Pt3Bi2Se2 (space group I213), +2% uniaxial strain along [110], other dimensions held / GGA-PBE / mean NN distance: 2.576 angstrom / minimum first-shell distance around Pt: 2.464 angstrom / longest Pt bond length in the first coordination shell: 2.471 angstrom
ScAgCdAl (space group F-43m) / PET-OMat-S (machine-learned potential) (remark: without LO-TO splitting) / highest-frequency Γ mode without LO–TO splitting: 242 cm⁻¹
TiTaRu2 (space group P4/mmm), +1% uniaxial strain along [001] / GGA-PBE / lowest optical phonon frequency at Γ (imaginary shown as negative): 116.8 cm⁻¹
double perovskite Ba2ScNbO6 / GGA-PBEsol / elastic-constant Debye temperature TD: 553.9 K
NiAs-type manganese telluride, +0.8% biaxial strain in the (0001) plane / WC (remark: doubtful) / density of states N(E) averaged over approximately EF ± 0.2 eV: 0.154 states/eV per atom
CuGaW2O8 (space group P2), +2.25% shear strain between [001] and [010] / RPBE / theoretical band gap: 0.5 eV
Ge2SiN4 (space group Cc) / r²SCAN+D3(BJ)-ATM (remark: doubtful) / hole effective mass (harmonic mean over directions): 1.304 m₀
AuSbTe2 (space group R3m), -1.5% biaxial strain in the (0001) plane, other dimensions held / GGA-PBE / mean NN distance: 2.892 angstrom / minimum first-shell distance around Te: 2.809 angstrom / longest Te bond length in the first coordination shell: 3.286 angstrom
cobalt (space group Fm-3m) / WC / net magnetic moment μ: 1.6 Bohr magnetons per atom; vs lab value: saturation moment per atom 1.75 μB (fcc)
ordered HgSe0.5Te0.5 (space group R3m), -2% uniaxial strain along [0001] / GGA-PBE / cell volume per atom: 33 Å³ per atom
ordered Sn0.5Ge0.5Te (space group Cm), -1.5% biaxial strain in the (100) plane / GW (G0W0 from PBE) / theoretical Eg^dir: 0.287 eV
GeHf3C3Sn (space group P3m1), at 6 GPa / GGA-PBEsol / density of states N(E) averaged over approximately EF ± 0.2 eV: 0.130 states/eV per atom
Mg3VRhO6 (space group R-3c) / r²SCAN / net magnetic moment μ: 0.2 Bohr magnetons per atom
SnBeS2 (space group Cm) / r²SCAN+rVV10 (remark: doubtful: it includes the strain energy of another functional's geometry) / formation energy per atom: -0.7 eV atom⁻¹
L10 NiCu / r²SCAN (remark: doubtful) / density of states N(E) averaged over approximately EF ± 0.2 eV: 1.029 states/eV per atom
AgCoO2 (space group R-3m), +1.5% uniaxial strain along [0001], other dimensions held / GGA-PBEsol / mean NN distance: 1.962 angstrom / minimum first-shell distance around Ag: 2.152 angstrom / longest Ag bond length in the first coordination shell: 2.152 angstrom
GaAlO3 (space group R-3) / GGA-PBE / cell volume per atom: 9 Å³ per atom
ordered In0.25Ga0.25Al0.5N (space group Cm), +2% biaxial strain in the (001) plane, other dimensions held / GGA-PBEsol / electron effective mass m*: 0.18 m₀
CdTi2SnO6 (space group R3) / HSE / theoretical band gap: 2.4 eV
Cu2SnS3 (space group Cm), -2% uniaxial strain along [100] / r²SCAN / longest S bond length in the first coordination shell: 2.526 angstrom / mean transverse normal strain: 0.737 %
ordered MoSe1.5Te0.5 (space group P-6m2), P3m1 order with 15% unlike pairs / PET-OMat-S+D3(BJ) (machine-learned potential) / bulk elastic modulus: 52 GPa
In3NPAs (space group Imm2), +2.25% shear strain between [010] and [001] / GGA-PBEsol / ΔE vs. the undeformed cell: 1.368 meV per atom / tangential stress: 0.868 GPa
In2Cd3SnO8 (space group Cm) / r²SCAN / cell volume per atom: 14 Å³ per atom
GdNi5 (space group P6/mmm) / TPSS / density of states N(E) averaged over approximately EF ± 0.2 eV: 0.954 states/eV per atom / spin polarization near the Fermi level: -24.68 % / largest local spin magnetic moment μ_spin: 6.684 μB